First-principles data

Formula; Space group; Case; Method; Result
hexagonal RuTiP; No. 189; -; DFT-r2SCAN; "crystal density 7.29 g cm⁻³; E_compound − E_competing phases 12 meV atom⁻¹; cohesive energy E_c 5.89 eV per atom; DOS at the Fermi level 0.90 per eV per atom"
(CH3)(SiH3)PH adsorbed on a Si–Ge dimer of the Si(100) surface under +2% strain; -; -; CCSD(T) embedded in MP2; "binding energy of the intact adsorbate 1.48 eV; energy barrier for H migration 0.689 eV; dissociative adsorption energy (positive if bound) 2.56 eV; energy released on dissociation 1.08 eV"
rhombohedral MoMg6H12; No. 148; -; r²SCAN+rVV10; magnetization M 0.00 μB per atom
GeOF2; Cmcm; (010) surface; r²SCAN+rVV10; surface energy 0.21 J/m²
tetragonal Ni2UAs2; No. 129; (001) facet; RPBE; Cl adsorption energy (RPBE) 0.01 eV
cubic lithium tetrathioantimonate; No. 215; -; r²SCAN+rVV10; formation energy from the elements -0.87 eV per atom
monoclinic Cs2CuS2H; No. 11; -; r²SCAN+rVV10; "crystal density 3.73 g cm⁻³; E_compound − E_competing phases 24 meV atom⁻¹; cohesive energy E_c 3.27 eV per atom"
tetragonal La2Sb; No. 139; -; DFT-r2SCAN; magnetization M 0.16 μB per atom